Simulation summary

Nd2Fe2O3Se2 (I4/mmm, no. 139); r²SCAN; Néel temperature excluding 4f moments 98 K; MFA critical temperature neglecting the 4f magnetic moments 259 K; θ_CW without 4f moments -75 K; spin wave (SW) bandwidth W_SW 47 meV; largest spin-wave velocity 12 km/s
Sr2Pt2In3Sn (Cm, no. 8); r²SCAN; bare intraband plasma frequency ħω_p 4.06 eV; minimum unscreened ħω_p over polarizations 3.62 eV; lowest plasmon excitation energy 11.81 eV; plasmonic quality factor −ε_1/ε_2 at 633 nm 0.03; solar absorptance of an opaque sample 43 %; visible light transmission (VLT) through a 10 nm film 30 %
Mg2NiI6 (P-31m, no. 162); r2SCAN+U+rVV10; formation energy relative to the convex hull 12 meV/atom; ρ 4.86 g/cm^3; E_form (SOC) -0.880 eV/atom
PdSCl2 (P-1, no. 2); r2SCAN with spin–orbit coupling; spin-splitting energy ΔE (VB) 0.00 meV; valence-band spin-splitting coefficient α 0.00 eV Å; spin-orbit-induced spin splitting in the conduction band 0.00 meV; conduction-band spin-splitting coefficient α 0.00 eV Å
CaCo(SeO4)2 (R-3, no. 148); r2SCAN+U; hydrostatic pressure coefficient of the energy gap 6.8 meV/GPa; calculated band-gap deformation potential dE_g/d ln V -0.44 eV; calculated logarithmic volume derivative of the minimum direct bandgap 0.10 eV; d(log moment)/d(log volume) -0.01; bulk modulus −V(∂P/∂V) 65.0 GPa
BaAuZn2Al (Imm2, no. 44); r²SCAN; ΔH_f -0.4 eV/atom
KTl2PbCl5 (Cmc21); r2SCAN+rVV10; calculated smallest direct band-gap energy E_g,dir 3.17 eV; calculated E_g^SOC 2.80 eV
SrPt2AlSn (P21/m, no. 11); r²SCAN; ε_2^inter(0.5 eV) 75; ε_2^inter(0.75 eV) 51; ε_2^inter(1 eV) 33; ε_2^inter(1.25 eV) 20; ε_2^inter(1.5 eV) 17; ε_2^inter(2 eV) 11